DFT results

## Ge3Si3C4 (space group No. 5)
r²SCAN results
electronic density of states near the Fermi level (within about 0.4 eV): 0.121 states/eV per atom

## KGaPo2(101) surface (space group No. 140), 5.5 Å thick layer
WC results
E_vac − E_CBM: 2.65 eV

## SnSi3 (space group No. 1), neutral Va_Si (site 5 of 6), supercell of 32 atoms, under silicon-rich conditions
mBEEF results
remark: doubtful: it includes the strain energy of another functional's geometry
E_form: 2.80 eV

## cadmium germanium diphosphide chalcopyrite, Co_Ge, 1-in-8 replacement
DD-RSH-CAM results
net spin magnetization integrated over the cell: 1 Bohr magnetons
maximum site-projected spin moment: 2.341 Bohr magnetons

## HfSn2GeO8(100) surface (space group No. 65), 9.9 Å thick layer
LAK results
E_vac − E_CBM: 5.42 eV

## InAlPAs(010) surface (space group No. 8), 8.2 Å thick layer
HSE results
calculated band-gap energy: 1.97 eV

## Y3Ru2Zn(110) surface (space group No. 123), 7.2 Å thick layer
HSE results
remark: doubtful: it includes the strain energy of another functional's geometry
surface energy: 1.51 J/m2

## TiPdGe (space group No. 189), Cd_Ge (next to 6 Pd and 3 Ti), 1-in-9 replacement
PET-OMAD-S (machine-learned potential) results
energy of substitution: 1.69 eV

## magnesium carbodiimide(10-10) surface (space group No. 166), 5.6 Å thick layer
LDA results
remark: doubtful: the cells may differ in a second way, such as a distortion that only some of them made, so their differences needn't come from the stated change
E_vac − E_CBM: 4.53 eV

## Co2Pt2Cu5 (space group Imm2)
MACE-MPA-0 (machine-learned potential) results
transverse wave speed cT in a polycrystalline solid: 2.233 km s⁻¹
elastic Debye temperature θD: 319.6 K

## PbCd3S4(010) surface (space group No. 8), 10.5 Å thick layer
N12 results
remark: doubtful: it includes the strain energy of another functional's geometry
surface energy: 0.21 J/m2

## Pd2Ni(001) surface (space group No. 71), 12.2 Å thick layer
r²SCAN results
electronic density of states near the Fermi level (within about 0.2 eV): 1.079 states/eV per atom
near-EF spin polarization: -76.54 %
maximum site-projected spin moment: 1.117 Bohr magnetons

## Fr3YLu2S6 (space group C2/m)
HISS results
vL (polycrystal): 3.733 km s⁻¹
transverse wave speed cT in a polycrystalline solid: 2.168 km s⁻¹
elastic Debye temperature θD: 233.6 K

## CdSb2(0001) surface (space group No. 164), 21.9 Å thick layer
PET-MAD-S 1.6 (machine-learned potential) results
surface energy: 0.93 J/m2

## In2Ga4As3Sb3 (space group P31m), Pb substituting for In, 1 in 6
GGA-PBEsol results
remark: doubtful
net spin magnetization integrated over the cell: 0.240 Bohr magnetons
maximum site-projected spin moment: 0.022 Bohr magnetons

## Cs2InCrI5Cl (space group No. 107)
GGA-PBEsol results
remark: not the ground state
electron band mass: 0.32 m₀

## Hf2TiRh2NiAl3 (space group No. 38), neutral Va_Al (4-fold site), 27-atom supercell, elemental reference states
r²SCAN results
E_form: 3.02 eV

## ScNiP(001) surface (space group No. 62), 7.0 Å thick layer
r²SCAN results
⟨dNN⟩: 2.380 Å
z_max − z_min of the slab's atomic positions: 6.023 Å
minimum interatomic distance: 2.226 Å

## Sr2Zn5Sn3 (space group No. 99)
MS-PBEl results
electronic density of states near the Fermi level (within about 0.4 eV): 0.277 states/eV per atom

## Ti3VAl2N2 (space group No. 156)
PET-MAD-S 1.6 (machine-learned potential) results
remark: without LO-TO splitting
ω_max(Γ): 594 cm-1

## Cs2SnCl2At2(100) surface (space group No. 139), 5.6 Å thick layer
HSE results
calculated smallest valence-to-conduction band gap at the same k-point: 3.226 eV

## Ti4NbGa3 (space group No. 139)
PET-OMAD-S (machine-learned potential) results
lowest zone-center optical phonon frequency (negative if imaginary): 97.35 cm-1

## HfVO4(001) surface (space group No. 14), 14.6 Å thick layer
HSE results
maximum site-projected spin moment: 1.644 Bohr magnetons

## KLaCdF6 (space group No. 174)
RS-DDH results
calculated band-gap energy: 9.06 eV

## TiVC (space group I41md), (110) surface, 4.3 Å film
GGA-PBEsol results
electronic density of states near the Fermi level (within about 0.2 eV): 0.764 states/eV per atom

## Ba4PtO6 (space group No. 167), neutral Ba_i, 44-site supercell
LDA results
net spin magnetization integrated over the cell: 2 Bohr magnetons
maximum site-projected spin moment: 0.475 Bohr magnetons

## Ti2Ni2Al (space group P4/mbm), Cu substituting for Ni, 1 in 12
r2SCAN+rVV10 results
remark: doubtful: it includes the strain energy of another functional's geometry
energy of substitution: 0.60 eV

## CrPd2Ag (space group P4/mmm)
HISS results
remark: doubtful: the run may have ended in a false, metastable or unconverged electronic or spin state
net spin moment: 1.09 μ_B/atom

## Hf3S3Se2Te, neutral Va_S in a sheet, 36-site supercell
GGA-PBEsol results
remark: doubtful
net spin magnetization integrated over the cell: 0.393 Bohr magnetons
maximum site-projected spin moment: 0.024 Bohr magnetons

## KInS (space group No. 63)
r²SCAN results
cell parameter a: 3.948 Å
unit-cell parameter b: 14.87 Å
unit-cell parameter c: 6.125 Å
calculated density: 3.436 g/cc
⟨dNN⟩: 2.770 Å
minimum interatomic distance: 2.603 Å

## half-Heusler ZrIrAs(110) surface, 8.6 Å thick layer
r²SCAN results
surface energy: 1.81 J/m2

## Zn15CdS10Te6 (space group P3m1), far pair
r²SCAN results
binding energy Eb of the defect pair (negative for attraction): -0.048 eV